compound; space group; theory; remark; mixing energy relative to W and Ag in the Im-3m structure [meV per atom]
Ag3W; Fm-3m; PBE; doubtful: it includes the strain energy of another functional's geometry; 831.9